| crystal | space group | system | method | remark | result |
|---|---|---|---|---|---|
| InGaZnO4 in a low-density amorphous state at 5.53 g/cm³ | - | O atom (bonded to 2 Ga and 1 Zn at 1.82 to 1.94 Å), defect-free, quenched sample 1 | r2SCAN with semicore states | such values missed their lab check; a learned potential made the glass | quadrupole coupling C_Q of ¹⁷O 4.76 MHz |
| interstitial Al in amorphous In2O3 | - | charge +3, Fermi level at mid-gap, mean over cells' lowest sites | DD-PBE0 on r2SCAN geometries | not checked against measurements; a learned potential made the glass | solution energy (against a free Al atom) -11.60 eV |
| CsCl-type ZnLa | - | r2SCAN structure | HSE06 hybrid DFT | the lattice has imaginary phonons at 295 K in one or more functionals | product ρλ of resistivity and mean free path (constant mean free path) 12.6 ×10⁻¹⁶ Ω m² |
| Al7BN8 | No. 8 | substitutional Mo on the B site (MoB), an ordered alloy | DD-RSH-CAM | - | distance from the Mo atom to its nearest neighbour, N (charge +3) 1.85 Å; displacement of the Mo atom from the lattice site (charge +3) 0.11 Å; distance from the Mo atom to its nearest neighbour, N (charge +2) 1.88 Å; displacement of the Mo atom from the lattice site (charge +2) 0.18 Å; distance from the Mo atom to its nearest neighbour, N (charge +1) 1.98 Å; displacement of the Mo atom from the lattice site (charge +1) 0.25 Å |